Calculated properties

one-shot HSE06 on r2SCAN+rVV10 orbitals and geometries gives an m-Hf<sub>0.5</sub>Zr<sub>0.5</sub>O<sub>2</sub> (-111) slab in vacuum (P21/c, 6 cation layers) (Hf and Zr in alternate planes, 2×1 cell, bare) (remark: this method missed its lab check; the k-mesh can miss a band edge) a depth of the bulk valence band maximum below the average of the two surface vacuum levels of 7.95 eV. r2SCAN+rVV10 predicts that a t-HfO<sub>2</sub> (100) slab in vacuum (P42/nmc, 8 cation layers) (indexed on a 3.6 × 3.6 × 5.2 Å cell, with 1 × (3 O replaced by 2 N) on each face per 37 Å² cell) (remark: the same calculation in HSE06 missed its lab check; it may have no barrier to the lower form; only metastable; the k-mesh can miss a band edge) has a depth of the bulk valence band maximum below the average of the two surface vacuum levels of 6.44 eV. r2SCAN+rVV10 predicts that an m-ZrO<sub>2</sub> (-111) slab in vacuum (P21/c, 3 cation layers) (with 4 × (O replaced by 2 F) on each face per 44 Å² cell) (remark: not checked against measurements; the k-mesh can miss a band edge) has an E<sub>vac</sub> − E<sub>VBM</sub> averaged over both surfaces of 9.91 eV, a mean electron affinity of the two faces of 5.17 eV and a calculated E<sub>gap</sub> (counting any surface states) of 4.8 eV.